Simulation summary

tetragonal Pt<sub>2</sub>MnHf (space group P4/mmm, tetragonal) | DFT (r2SCAN) | mean net atomic charge of Hf from Bader analysis: 1.85 e | mean net atomic charge of Mn from Bader analysis: 0.71 e | mean net atomic charge of Pt from Bader analysis: -1.28 e